* HgV2S4 (space group Fd-3m): MACE-MPA-0 (machine-learned potential) longitudinal speed of sound in a polycrystal 4.582 km/s, transverse speed of sound in a polycrystal 2.303 km/s, elastic Debye temperature 282.5 K
* CdHg3Te4 (space group P-43m): PBEsol longitudinal speed of sound in a polycrystal 2.869 km/s, transverse speed of sound in a polycrystal 1.384 km/s, elastic Debye temperature 142.3 K
* α-PbCsBr3: PET-OMAD-S (machine-learned potential) longitudinal speed of sound in a polycrystal 2.510 km/s, transverse speed of sound in a polycrystal 1.247 km/s, elastic Debye temperature 121.3 K
* Al3AsSb2 (space group Imm2): PBE longitudinal speed of sound in a polycrystal 4.977 km/s, transverse speed of sound in a polycrystal 2.881 km/s, elastic Debye temperature 313.7 K